Formula  Case  Functional  Remark  Result
otherwise H-saturated Si(110) surface  band of the Si-H stretch of SiH2 bonded to two Si (2 modes per cell) at the reacting site before the step Si2H5* → SiH* + SiH4(g) (at two bonded surface atoms (Si-Si2H5 and Si-H)), A$_{cell}$ = 1.3 nm²  r2SCAN+rVV10  not checked against measurements; this method's intensities are noisy on Si and Ge, and weak ones by twofold or more  infrared intensity (per cell, field normal to the surface) 2.3 km/mol
α-cristobalite SiO$_2$(101) with a single-silanol density of 4.9 nm⁻²  band of the torsion of OH bonded to Hf (one mode per cell) at the reacting site before the step Hf-O-H* + ZrCl4 → Hf-O-ZrCl3* + HCl (earlier: HfCl4 binds at O-H and loses Cl as HCl, then H2O replaces the grafted group's Cl with OH, releasing HCl (three times)), A$_{cell}$ = 1.6 nm²  DFT (PBEsol)  not checked against measurements; less sure, as it couples to atoms that were held; rough, from few k-points  infrared intensity (per cell, summed over both in-plane directions) 9.0 km/mol